DFT results

Compound  Space group  Case  Functional  Remark  Result
α-cristobalite SiO₂(101) slab bearing 4.9 single silanols (≡Si-OH) per square nanometer of surface  -  band of the Si-O stretch of OH bonded to Si (2 modes per cell) at the reacting site before the step Hf-O-H* + SiH(NMe2)3 → Hf-O-SiH(NMe2)2* + HNMe2 (earlier: HfCl4 binds at O-H and loses Cl as HCl, then H2O replaces the grafted group's Cl with OH, releasing HCl (three times)), cell area 1.6 nm²  r2SCAN+rVV10  such values missed their lab check in r2SCAN+rVV10  mean harmonic wavenumber weighted by IR intensity 949 cm⁻¹; harmonic band position after H → D exchange 956 cm⁻¹
pristine Mo(110) slab  -  band of the wag of CH2 bonded to C and three Mo (one mode per cell) at the reacting site before the step Et* + H* → C2H6 (earlier: C2H6 dissociates at a bond to H), cell area 1.1 nm²  rev-vdW-DF2  such values missed their lab check in r2SCAN+rVV10  harmonic frequency 1164 cm⁻¹
θ-Al₂O₃  -  interstitial H atom, charge -1, Cs symmetry, local vibrational mode: the 3rd highest of 3, a bend or wag of H across its bonds to Al and Al  HSE06 at r2SCAN's lattice  -  harmonic vibrational frequency 1227 cm⁻¹
W(110), with half a layer of O in threefold hollows (2×1)  -  band of the torsion of CH3 bonded to N (mixed with the W-N stretch of N bonded to two C and two W; one mode per cell) at the reacting site after the step SiMe3(NMe2) → SiMe3* + NMe2*, 1.1 nm² cell  DFT (PBEsol)  such values missed their lab check in r2SCAN+rVV10; the product may have lower forms; less sure, as it couples to atoms that were held  harmonic frequency 351 cm⁻¹
(1̄11) facet of monoclinic HfO₂ hydroxylated to 2.3 terminal and 2.3 bridging OH sites per nm²  -  band of the bend of OH bonded to Hf (one mode per cell) at the reacting site after the step O-H* + RuCp2 → O-Ru(C5H5)* + CpH, cell area 1.3 nm²  rev-vdW-DF2  such values missed their lab check in r2SCAN+rVV10; the product may have lower forms  harmonic frequency 708 cm⁻¹
pristine Ru(0001) slab  -  band of the antisymmetric N-C stretch of CH3 bonded to N (mixed with the rock of CH3 bonded to N; the 2nd highest in wavenumber of 3 such; one mode per cell) at the reacting site after the step Ti(NMe2)4 → Ti(NMe2)3* + NMe2*, cell area 1.0 nm²  DFT (PBEsol)  such values missed their lab check in r2SCAN+rVV10; the product may have lower forms  harmonic frequency 1126 cm⁻¹
zircon-type ZrSiO₄  -  N-on-O substitution complexed with a P-on-Si substitution, charge +1, Cs symmetry, local vibrational mode: the only one  DFT (r2SCAN)  its lab check passed, but had no case like this; may lie within the host's longitudinal optical band  harmonic vibrational frequency 1124 cm⁻¹; harmonic LVM frequency (defect nitrogen as ¹⁵N instead of ¹⁴N) 1123 cm⁻¹
pristine Ir(111) slab  -  band of the rock of CH3 bonded to Si (the 3rd highest in wavenumber of 3 such; one mode per cell) at the reacting site before the step Cl* + SiMe3* → SiMe3Cl (earlier: SiMe3Cl dissociates at its bond to Cl), cell area 1.0 nm²  rev-vdW-DF2  such values missed their lab check in r2SCAN+rVV10  harmonic frequency 651 cm⁻¹
ordered Hf₀.₅Zr₀.₅O₂  Pc  Al-on-Hf substitution complexed with a N-on-O substitution, polar orthorhombic phase, Hf and Zr in alternate (001) planes, charge +1, at a 3-fold site of O, C1 symmetry, local vibrational mode: the only one, mainly a stretch of O-N  PBEsol at r2SCAN's lattice  its lab check passed, but had no case like this  harmonic vibrational frequency 951 cm⁻¹
wurtzite AlN  -  N monovacancy complexed with an interstitial H atom, charge -1, C1 but nearly Cs symmetry, local vibrational mode: the highest of 3  DFT (r2SCAN)  -  harmonic vibrational frequency 2153 cm⁻¹; harmonic wavenumber with deuterium substituted for the hydrogen atom of the defect 1536 cm⁻¹
bixbyite In₂O₃  Ia3̄  F-on-O substitution complexed with a Si-on-In substitution, charge +2, C1 symmetry, local vibrational mode: the highest of 5, mainly a stretch of O-Si  HSE06 at r2SCAN's lattice  its lab check passed, but had no case like this  harmonic vibrational frequency 810 cm⁻¹
diamond (C)  -  substitutional Al dopant complexed with a substitutional O dopant, charge -2, C1 symmetry, local vibrational mode: the only one, mainly a stretch of C-O  DFT (r2SCAN)  -  harmonic vibrational frequency 1549 cm⁻¹; harmonic vibrational frequency with ¹⁸O substituted for ¹⁶O at the defect O atom 1509 cm⁻¹; harmonic vibrational frequency with carbon-13 substituted for carbon-12 at a neighbouring site 1.28 Å from the defect's oxygen atom 1521 cm⁻¹
p(2×2) buckled-dimer reconstruction of clean Ge(100)  -  band of the antisymmetric C-H stretch of CH3 bonded to N (the higher in wavenumber of 2 such; 11 modes per cell) at the reacting site after the step Hf(NMe2)4 → Hf(NMe2)3* + NMe2*, cell area 1.3 nm²  DFT (PBEsol)  another conformer than in r2SCAN+rVV10; the product may have lower forms  mean harmonic wavenumber weighted by IR intensity 2970 cm⁻¹
4H-SiC  -  B-on-Si substitution complexed with an interstitial O atom, 4H polytype, charge -1, Cs symmetry, local vibrational mode: the 2nd highest of 5, mostly of atoms other than the defect's B and O  DFT (r2SCAN)  may lie within the host's longitudinal optical band  harmonic vibrational frequency 994 cm⁻¹; harmonic wavenumber ν̃ after ¹¹B → ¹⁰B isotope substitution of the defect boron atom 995 cm⁻¹; harmonic vibrational frequency with carbon-13 substituted for carbon-12 at a neighbouring site 1.75 Å from the defect's boron atom 968 cm⁻¹
pristine Al(111) slab  -  band of the rock of CH3 bonded to Si (mixed with the antisymmetric Si-C stretch of CH3 bonded to Si; the 2nd highest in wavenumber of 3 such; 2 modes per cell) at the reacting site after the step SiMe3(NMe2) → SiMe3* + NMe2*, cell area 1.1 nm²  DFT (PBEsol)  such values missed their lab check in r2SCAN+rVV10; the product may have lower forms  mean harmonic wavenumber weighted by IR intensity 699 cm⁻¹
zinc-blende GaAs  F-43m  N on As's site next to Si on As's site, charge -1, Cs symmetry, local vibrational mode: the 2nd highest of 6  DFT (r2SCAN)  -  harmonic vibrational frequency 450 cm⁻¹; vibrational wavenumber in the harmonic approximation using a cell with 64 sites and a single k point 448 cm⁻¹; harmonic LVM frequency (defect nitrogen as ¹⁵N instead of ¹⁴N) 436 cm⁻¹
β-Si₃N₄  P6₃/m  Mg-on-Si substitution complexed with Si on the N site, charge -1, C1 symmetry, local vibrational mode: the 3rd highest of 6, mostly of atoms other than the defect's Mg  HSE06 at r2SCAN's lattice  the structure may be metastable in r2SCAN; may lie within the host's longitudinal optical band  harmonic vibrational frequency 1187 cm⁻¹
amorphous InGaZnO₄ with 6.9 OH/nm²  -  band of the bend of NH bonded to C and Si (mixed with the antisymmetric deformation of CH3 bonded to C; the higher in wavenumber of 2 such; one mode per cell) at the reacting site before the step O-SiH2(NHtBu)* + H2O → O-SiH2(OH)* + tBuNH2 (earlier: SiH2(NHtBu)2 binds at O-H and loses NHtBu as tBuNH2), cell area 1.2 nm²  DFT (PBEsol)  such values missed their lab check in r2SCAN+rVV10; one small patch, and a learned potential made the glass  harmonic frequency 1364 cm⁻¹
2H-WSe2  P63/mmc  O on Se's site next to a vacancy of Se, 2H polytype, at the measured lattice, charge 0, C3v symmetry, local vibrational mode: the highest of 2  DFT (r2SCAN)  -  harmonic vibrational frequency 570 cm⁻¹; harmonic vibrational frequency with ¹⁸O substituted for ¹⁶O at the defect O atom 540 cm⁻¹
Si(110) surface with all other sites capped by H  -  band of the Si-H stretch of SiH bonded to three Si (2 modes per cell) at the reacting site before the step Br* + H* → HBr(g) (at two bonded surface atoms (Ge-Br and Ge-H)), cell area 1.3 nm²  DFT (PBEsol)  -  mean harmonic wavenumber weighted by IR intensity 2107 cm⁻¹
bixbyite Y₂O₃  -  F-on-O substitution complexed with an interstitial H atom, charge 0, C1 symmetry, local vibrational mode: the 3rd highest of 3  HSE06 at r2SCAN's lattice  -  vibrational wavenumber in the harmonic approximation using a cell with 80 sites and a single k point 972 cm⁻¹
monoclinic ZrO₂  -  Ca-on-Zr substitution complexed with a Si-on-Zr substitution, charge -2, C1 symmetry, local vibrational mode: the highest of 3, mainly a stretch of O-Si  PBEsol at r2SCAN's lattice  its lab check passed, but had no case like this  harmonic vibrational frequency 946 cm⁻¹
hydrogen-terminated Si₀.₅Ge₀.₅(100) (2×1 reconstruction, one hydrogen atom at each end of every dimer)  -  band of the bend of GeH bonded to Ge and two Si (2 modes per cell) at the reacting site before the step Si-H* + Hf(NEtMe)4 → Si-Hf(NEtMe)3* + HNEtMe, cell area 1.2 nm²  r2SCAN+rVV10  one random arrangement of the alloy  mean harmonic wavenumber weighted by IR intensity 558 cm⁻¹; harmonic band position after H → D exchange 398 cm⁻¹
MgO  Fm3̄m  N-on-O substitution, charge +4, Cs symmetry, local vibrational mode: the 2nd highest of 4, an asymmetric O-N-O stretch  PBEsol at r2SCAN's lattice  its lab check passed, but had no case like this  harmonic vibrational frequency 853 cm⁻¹
wurtzite GaN  -  Ca-on-Ga substitution complexed with a F-on-N substitution, charge +1, Cs symmetry, local vibrational mode: the only one, mainly a stretch of Ca-F, in a phonon gap  RPBE at r2SCAN's lattice  its lab check passed, but had no case like this  harmonic vibrational frequency 409 cm⁻¹
cubic BAs  F-43m  C on As's site next to interstitial H, charge 0, C3v symmetry, local vibrational mode: the 5th highest of 9, 2-fold degenerate, in a phonon gap  DFT (r2SCAN)  its lab check passed, but had no case like this  harmonic vibrational frequency 582 cm⁻¹